Simulation summary

| Formula | Space group | System | Theory | Remark | Result |
|---|---|---|---|---|---|
| Pb2TiBiSe6 | R-3 | - | DFT (PBEsol) | doubtful: the average over energy may be far from the value at the Fermi level itself, and can even change the other way | N(E) within ~0.2 eV of EF 0.498 states/eV per atom |
| K2NaZrOF5 | #107 | - | HSE06+BSE | - | lowest direct exciton binding energy 3.332 eV; spectral position of the lowest-energy bright exciton 5.438 eV; refractive index n at 589 nm with electron-hole interaction 1.557 |
| Sc4C3P | R-3m | - | PET-OMat-S (machine-learned potential) | - | second-order elastic constant C44 77.34 GPa; ν (Hill average) 0.294; polycrystalline longitudinal sound velocity 7.509 km s⁻¹; polycrystalline transverse sound velocity 4.057 km s⁻¹; elastic Debye temperature θD 556.6 K |
| CdSnZn2Te4 | #82 | - | LMBJ | - | conduction-band effective mass 0.27 mₑ |
| Ga6As3P2Sb | #8 | - | DFT (LDA) | - | strong-absorption onset (α = 10 μm⁻¹) 1.356 eV; reflectivity R(λ = 589 nm) 44.55 %; index of refraction n for 589 nm light 4.408; extinction coefficient at 589 nm 1.598; index of refraction n for 193 nm light 1.010; extinction coefficient at 193 nm 2.452 |
| ZrTiFe2Ir2Ga2 | #115 | P-4m2 ordering, 100% unlike pairs | DFT (PBEsol) | - | N(E) within ~0.4 eV of EF 0.359 states/eV per atom |
| Mn4Ni5 | #139 | - | hybrid DFT (HSE06) | not the ground state | N(E) within ~0.2 eV of EF 0.412 states/eV per atom; spin polarisation near the Fermi level -45.88 %; maximum atom-resolved spin moment 3.844 μB |
| MgZnGe | P63/mmc | - | PET-OMat-S (machine-learned potential) | - | mean atomic volume 19.0 Å³ per atom |
| ScTi2B6 | #191 | - | DFT (r2SCAN) | - | second-order elastic constant C33 439.8 GPa; second-order elastic constant C44 242.2 GPa; ν (Hill average) 0.107; polycrystalline longitudinal sound velocity 11.64 km s⁻¹; polycrystalline transverse sound velocity 7.716 km s⁻¹; elastic Debye temperature θD 1209 K |
| KGaSe2 | #122 | - | DFT (PBEsol) | - | hole effective mass (harmonic mean over directions) 0.528 mₑ; second-order elastic constant C11 63.53 GPa; second-order elastic constant C12 23.59 GPa; second-order elastic constant C13 18.77 GPa; second-order elastic constant C33 22.13 GPa |
| V4CoSe8 | #12 | - | PET-OMat-S (machine-learned potential) | - | VRH shear modulus G 19.20 GPa; aggregate Young's modulus Y (VRH) 50.78 GPa; ν (Hill average) 0.322; polycrystalline longitudinal sound velocity 3.439 km s⁻¹; polycrystalline transverse sound velocity 1.762 km s⁻¹; elastic Debye temperature θD 222.3 K |
| PtSi2 | C2/m | - | DFT (PBEsol) | - | heat of formation -0.44 eV per atom |
| WPbS2Se2 | P3m1 | on the lattice of WSnS2Se2 | SCAN | - | N(E) within ~0.2 eV of EF 0.307 states/eV per atom |
| Pb4Sn2SeTe5 | #156 | - | hybrid DFT (HSE06) | doubtful: it includes the strain energy of another functional's geometry | heat of formation -0.41 eV per atom |
| Hf3WCo2Ge3 | #38 | using the Ti3WCo2Ge3 cell parameters | DFT (PBEsol) | - | N(E) within ~0.2 eV of EF 0.488 states/eV per atom |
| Rh4IrPtAl6 | #123 | - | PET-OMat-S (machine-learned potential) | - | min. optical phonon freq. at Γ (imag. as negative) 47.93 cm^-1 |